First-principles data

crystal  space group  theory  result
MgZrAgSn  Pmmm  r²SCAN  average volume of magnesium atoms by Bader partitioning 6.7 Å3; average volume of zirconium atoms by Bader partitioning 18.1 Å3; average volume of silver atoms by Bader partitioning 26.6 Å3; average volume of tin atoms by Bader partitioning 30.4 Å3
CoRh2Ga8  C2/m, no. 12  r²SCAN  real permittivity ε′ at 633 nm 8.0; ε2 at 633 nm 19
NiCuAu2  Cmmm  r²SCAN  elastic modulus c44 88.5 GPa; elastic modulus c55 60.8 GPa; elastic modulus c66 91.9 GPa
Li2TlRhF6  C2/c, no. 15  r²SCAN shifted to the HSE06 gap  refractive index n at 6° from [100] (λ = 589 nm) 1.65; refractive index along the b axis at 589 nm 1.70; principal refractive index at 589 nm (axis nearly normal to the ab plane) 1.73
Cs3AgCo2Br8  P-3m1, no. 164  r²SCAN+U+rVV10  Br 4p orbital occupancy per atom 5.6; mean energy of the filled bromine 4p states measured from the valence band edge -1.76 eV
Ru2IrGa4  I4/mmm, no. 139  r²SCAN  real permittivity ε′ at 633 nm 5.2; ε2 at 633 nm 29
Sc6MnSb2  P-62m, no. 189  r²SCAN  Sc 3d orbital occupancy per atom 1.9; scandium 3d band centre (filled states only, Fermi level at zero) -1.61 eV; Mn 3d orbital occupancy per atom 5.6; manganese 3d band centre (filled states only, Fermi level at zero) -2.90 eV; Sb 5s orbital occupancy per atom 1.6; antimony 5s band centre (filled states only, Fermi level at zero) -10.22 eV
NaIn2PaSe4  P2/m, no. 10  r²SCAN+rVV10  electron band mass 4.20 mₑ
C36H26Cl2N2O8  P-1  r²SCAN+rVV10  theoretical Eg 2.20 eV
K2TlAlO4  I-4, no. 82  r²SCAN + SOC  r2SCAN+SOC band gap 2.33 eV
AgScW2O8  C2/c  r²SCAN  O 2p orbital occupancy per atom 4.9; mean energy of the filled oxygen 2p states measured from the valence band edge -3.68 eV
Ta2VSe2S4  Cm, no. 8  r²SCAN+rVV10  electric field gradient Vzz at Ta -22.1 ×10²¹ V/m²; ηQ(Ta) 0.15; unsigned quadrupole coupling constant (QCC) of Ta 1692 MHz; highest-frequency Ta NQR line 362 MHz; electric field gradient Vzz at V -3.64 ×10²¹ V/m²; ηQ(V) 0.04
Ra2YbBiO6  Fm-3m  r²SCAN  average volume of radium atoms by Bader partitioning 25.9 Å3; average volume of ytterbium atoms by Bader partitioning 11.8 Å3; average volume of bismuth atoms by Bader partitioning 12.2 Å3; average volume of oxygen atoms by Bader partitioning 14.2 Å3
AlGeSe3  P-31m, no. 162  r²SCAN+rVV10  ab-plane effective electron mass 0.14 mₑ; effective mass of electrons along the crystallographic c axis 0.38 mₑ
FeTi6S12  C2/m, no. 12  r²SCAN  maximum ρλ over the transport axes 103 ×10⁻¹⁶ Ω m²; degree of transport spin polarisation -15 %
TlCdFe2I8  P1, no. 1  r²SCAN+U+rVV10  convex hull distance ΔE_hull 94 meV atom⁻¹; D_calc 5.02 g/cm^3; ΔEf with SOC -0.401 eV/atom